compound	space group	system	method	remark	result
ordered PbCd₀.₅Zn₀.₅Se₂	Pm, no. 6	at 1 GPa	HSE	-	largest Zn–ligand distance in the first coordination shell 2.505 angstrom; change in cell volume -3.902 %
Cu₂YO₄	I4₁/a, no. 88	-	SevenNet-0 (machine-learned potential)	-	elastic stiffness coefficient c44 49.22 GPa; Poisson's ratio (Voigt–Reuss–Hill average) 0.346; aggregate compressional wave velocity V_P 6.099 km/s; v_t (polycrystal) 2.962 km/s; elastic-constant Debye temperature T_D 442.9 K
ordered Ba₀.₅Ca₀.₅MoO₄	I4̄, no. 82	-	SevenNet-l3i5 (machine-learned potential)	-	bulk elastic modulus 61 GPa
Pb3Se4	C2/m	-	PET-OMAD-S (machine-learned potential)	-	average volume per atom 29.6 Å3/atom
FeTa₅	Cmmm, no. 65	spins alternating (001) planes	GGA-PBEsol	-	average volume per atom 16.4 Å3/atom
SnTaVS6	P-31m	-	rev-vdW-DF2	not the ground state	net magnetization 0.06 μB/atom
Sn₃VS₄Te₄	C2, no. 5	-	HSE	-	calculated energy band gap 0.00 eV
InSe	I4/mmm	-3% biaxial strain in the (110) plane	r²SCAN+D3(BJ)	-	average DOS within approximately ±0.2 eV of the Fermi level 0.042 states/eV per atom
GaIrTiCa	F4̄3m, no. 216	-	PET-OMAD-S (machine-learned potential)	-	min. optical phonon freq. at Γ (imag. as negative) 128.1 cm^-1
ScCr2AlO6	R3	-	MACE-MPA-0+D3(BJ) (machine-learned potential)	-	average volume per atom 10.1 Å3/atom
ordered Sb₂S₁.₅Se₁.₅	-	sheet	r²SCAN	-	calculated smallest direct gap 1.496 eV
RbKSrCr2O8	R3m	+1.5% biaxial strain in the (0001) plane	HSE	-	lattice strain Δd/d_0 of the (0001) planes -0.888 %